Calculated properties

Crystal, Space group, Method, Result
Mn3Ir, Pmmn, r2SCAN meta-GGA, volume-normalized absorption cross section of a small nanosphere in water (400–700 nm) 12 μm²/μm³; volume-normalized absorption cross section of a small nanosphere in water (700–1350 nm) 4.6 μm²/μm³
Pd7Te3, C2/m, r2SCAN meta-GGA, CIE 1976 lightness 80; CIELAB a* 0.00; b* 6; C* 6
CeCu2P2, P-3m1, r2SCAN meta-GGA, avg. Bader charge (Ce) 1.63 e; avg. Bader charge (Cu) 0.27 e; avg. Bader charge (P) -1.08 e
Hf3Zr2Ni2, C2/m, r2SCAN meta-GGA, plasma frequency ω_p 2.83 eV; √⟨v_F²⟩ 2.80 ×10⁵ m/s; resistivity–mean free path product (ρλ) 18.2 ×10⁻¹⁶ Ω m²; plasma frequency along the direction where it is lowest 2.32 eV; maximum Drude plasma frequency 3.36 eV; resistivity × MFP along the best axis 13.0 ×10⁻¹⁶ Ω m²
Ni7GeSb2P2, I4/mmm, r2SCAN meta-GGA, avg. Bader charge (Ni) -0.03 e; avg. Bader charge (Ge) 0.16 e; avg. Bader charge (Sb) 0.28 e; avg. Bader charge (P) -0.25 e
Sr2Ca2Sb2S, I4/mmm, r²SCAN+rVV10 shifted to the HSE06 gap, "calculated onset–gap separation (E_onset − E_gap) 0.31 eV; E_onset (direct absorption, α = 10/μm) 2.27 eV; α_dir(589 nm) 8.2 per μm; theoretical maximum power conversion efficiency of a 0.5 μm thick solar cell from direct absorption 22.2 %"
Sc2ZrZn3, P-3m1, r2SCAN meta-GGA, avg. Bader charge (Sc) 1.44 e; avg. Bader charge (Zr) 1.07 e; avg. Bader charge (Zn) -1.32 e
ErPt2, Fd-3m, r2SCAN meta-GGA, avg. Bader charge (Er) 1.68 e; avg. Bader charge (Pt) -0.84 e
Cr3Ga, P4/mmm, r2SCAN meta-GGA, NN Cr–Cr separation 2.60 Å; shortest Cr–Ga bond length 2.60 Å
Ti3InBi5, P6/mmm, r²SCAN+rVV10, formation energy per atom -0.1 eV/atom
MgZrPd2Zn2, P-3m1, r2SCAN meta-GGA, wavelength of the dip in reflectivity 530 nm; reflectance at the dip minimum 48 %
K2MgHfTe4, P2/m, HSE06 hybrid DFT, calculated energy band gap 1.0 eV
Rb2GeVF6, Fm-3m, r²SCAN+U, formation energy per atom -2.7 eV/atom
CaY5, Amm2, r2SCAN meta-GGA, NN Y–Y separation 3.60 Å; shortest Ca–Y bond length 3.65 Å
La5Ru2Pt2, Cmce, r2SCAN meta-GGA, absorptive part of the interband relative permittivity at 0.5 eV 66; absorptive part of the interband relative permittivity at 0.75 eV 55; absorptive part of the interband relative permittivity at 1 eV 46; absorptive part of the interband relative permittivity at 1.25 eV 40; absorptive part of the interband relative permittivity at 1.5 eV 35; absorptive part of the interband relative permittivity at 2 eV 27
Cu6Zn6Sn, Immm, r2SCAN meta-GGA, plasma frequency ω_p 5.17 eV; √⟨v_F²⟩ 8.01 ×10⁵ m/s; resistivity–mean free path product (ρλ) 15.7 ×10⁻¹⁶ Ω m²; plasma frequency along the direction where it is lowest 4.94 eV; maximum Drude plasma frequency 5.30 eV; resistivity × MFP along the best axis 15.1 ×10⁻¹⁶ Ω m²
C12H12Br2N8, C2/c, r²SCAN+rVV10, Br-site V_zz 72.4 ×10²¹ V/m²; EFG asymmetry parameter η at the Br site 0.03; unsigned quadrupole coupling constant (QCC) of Br 540 MHz; highest-frequency Br NQR line 270 MHz
Nb2Ir9Cu, P4/mmm, r2SCAN meta-GGA, density of states at the Fermi level 0.72 per eV per atom
CaZnP14, Pnma, HSE06 hybrid DFT, calculated E_gap with SO coupling 1.89 eV
CuTaNbS4, P3m1, r²SCAN+rVV10, reflectance (λ = 450 nm) 35 %; reflectance (λ = 550 nm) 35 %; reflectance (λ = 633 nm) 36 %; reflectance (λ = 650 nm) 36 %
SrMgAg2Sn2, P-3m1, r2SCAN meta-GGA, wavelength of the dip in reflectivity 540 nm; reflectance at the dip minimum 36 %
RbTl3F6, P2_1/c, r2SCAN meta-GGA, energy above hull (E_hull) 8 meV atom⁻¹; cohesive energy 3.43 eV/atom; crystallographic density D_x 6.58 g cm⁻³; E_form (SOC) -2.148 eV/atom
Y7Pt5In6Ge3, P-6, r2SCAN meta-GGA, Y 4d PDOS at E_F (states/eV/Y atom) 0.42; Pt 5d PDOS at E_F (states/eV/Pt atom) 0.10; In 5s PDOS at E_F (states/eV/In atom) 0.017; In 5p PDOS at E_F (states/eV/In atom) 0.25; Ge 4s PDOS at E_F (states/eV/Ge atom) 0.009; Ge 4p PDOS at E_F (states/eV/Ge atom) 0.15
MnPtGe, Pnma, r2SCAN meta-GGA, Mn 3d PDOS at E_F (states/eV/Mn atom) 0.20; Pt 5d PDOS at E_F (states/eV/Pt atom) 0.17; Ge 4s PDOS at E_F (states/eV/Ge atom) 0.040; Ge 4p PDOS at E_F (states/eV/Ge atom) 0.30
manganese(II) bisulfate (Mn(HSO4)2), P2_1/c, r²SCAN+U, m_e*[010] 0.55 m_e; electron eff. mass (2° off the (100) normal) 0.58 m_e; electron effective mass at 2° from the c axis 0.60 m_e
Hf3Nb2In3, Immm, r2SCAN meta-GGA, formation energy per atom -0.2 eV/atom
Ho2OsGe2, C2/m, r2SCAN meta-GGA, total DOS at the Fermi energy calculated with SOC 0.44 per eV per atom
C17H15NO2, P-1, r²SCAN+rVV10, mean C Bader volume 10.2 Å³; mean H Bader volume 6.3 Å³; mean O Bader volume 15.7 Å³; mean N Bader volume 10.9 Å³
Mg3Fe4V6O24, P-1, r²SCAN+U shifted to the HSE06 gap, refractive index at 589 nm for light polarized at 45° to a 2.15; index of refraction at 589 nm along a principal axis tilted 23° from b 2.18; 589 nm refractive index for polarization 44° off the c-axis 2.21
Ag2ZrTeO6, R-3, HSE06 hybrid DFT, calculated minimum vertical gap between the valence and conduction bands 3.55 eV; calculated E_gap with SO coupling 3.41 eV; calculated smallest same-k valence-to-conduction gap with SOC 3.48 eV
CaMgBi, I4/mmm, r²SCAN+rVV10, real permittivity ε′ at 633 nm 13; ε″(633 nm) 15
Y3Zr3NbN8, R-3m, r2SCAN meta-GGA, unscreened Drude plasma energy 4.34 eV; energy of the lowest plasmon mode 1.67 eV; transparency bandwidth above the plasmon resonance 0.00 eV; solar-weighted absorptance of an optically thick sample 58 %; daylight transmission at 10 nm thickness 85 %; width of the photon-energy range with hyperbolic dispersion 0.00 eV